According to DFT (PBE), the (100) facet of CoNiAl2 in I4/mmm (film 10.1 angstroms in thickness) has a workfunction of 4.82 eV.
At the DFT (PBE) level, the (100) facet of CuNbO3 in C2/m (film 7.6 angstroms in thickness) shows an E_vac − E_CBM of 4.28 eV.